With r2SCAN+rVV10, we obtain for acetylacetone (enol) adsorbed on bare wurtzite ZnO(10-10) (not dissociated, surface concentration 0.75E14 cm-2) (remark: at best metastable, as a reacted form is lower in r2SCAN+rVV10) an adsorption energy (negative if bound) of -1.65 eV. Calculations on H₂S/Si(100)-(2×1)-Br (one Br bonded to each dimer atom) (not dissociated, surface concentration 0.85E14 cm-2) with RPA@PBEsol//r2SCAN+rVV10 (remark: not checked against measurements) yield an adsorption energy (negative if bound) of -0.14 eV.